| Compound | System | Functional | Remark | Nuclear quadrupole coupling constant C_Q of ⁷¹Ga [MHz] |
|---|---|---|---|---|
| non-crystalline In–Ga–Zn oxide with [In]:[Ga]:[Zn] = 1:3:2 | Ga atom (bonded to 4 O; 3.94 Å from the defect) at an O vacancy (charge +2; the missing O was bonded to 1 In, 1 Ga and 1 Zn; nearest metals Zn at 1.7 Å, Ga at 2.0 Å, In at 2.3 Å, Ga at 2.6 Å and Ga at 2.8 Å) | HSE06 on r2SCAN geometries | such values missed their lab check; a learned potential made the glass | -15.6 |